Task: estimate the ωB97X-D3(BJ) result for the transition state for the gas-phase ligand-exchange reaction BH(CH3)2 + SiH4 → BH2CH3 + SiH3CH3 (singlet pathway).
Answer: B-C distance (breaking bond) 1.82 Å, B-C Mayer bond order (breaking bond) 0.60, Si-H distance (breaking bond) 1.78 Å, Si-H Mayer bond order (breaking bond) 0.33, B-H distance (forming bond) 1.24 Å and B-H Mayer bond order (forming bond) 0.60

Task: estimate the ωB97X-D3(BJ) result for the transition state of the gas-phase protolysis B(CH3)2(NH2) + NH3 → B(CH3)(NH2)2 + CH4 (singlet path).
Answer: B-C distance (breaking bond) 1.92 Å, B-C Mayer bond order (breaking bond) 0.67, H-N distance (breaking bond) 1.27 Å, H-N Mayer bond order (breaking bond) 0.43, B-N distance (forming bond) 1.60 Å and B-N Mayer bond order (forming bond) 0.80